DFT results

## Mn in fcc Ir (at the Σ7 (321)[$\bar{1}$11] STGB), substituted for Ir, areal solute concentration 1.21 atoms/nm²
LDA results
μ(Mn solute): 2.52 μB

## (0001) graphite surface, one impact of a neutral 14 eV Ar atom, target at 0 K, bombarded at 45° to the normal, line of incidence 1.42 and 0.43 Å from two C atoms in the top surface plane, when the incident particle experiences the largest force
RPBE on r²SCAN geometries results
remark: not checked against measurements; one trajectory, not a mean
system potential energy measured from that of the unperturbed target and the free projectile: 4.65 eV

## pair of neutral C and La atoms in vacuum, head-on approach along the lowest potential curve found, at the stated c.m. energy
scalar-relativistic CCSD(T) results
remark: not checked against measurements; less sure, as one determinant describes the pair poorly
r$_{min}$ at 30 eV: 1.124 Å
r$_{min}$ at 3000 eV: 0.2801 Å

## BH$_{3}$ on an a-HfO$_{2}$ surface with an OH density of 6.7 nm⁻², 0.84 intact molecules per nm²
HSE06-D3//r²SCAN+rVV10 results
remark: not checked against measurements; one small patch, and a learned potential made the glass
adsorption energy E$_{ads}$, with ½ E(B$_{2}$H$_{6}$) as the adsorbate reference: -0.93 eV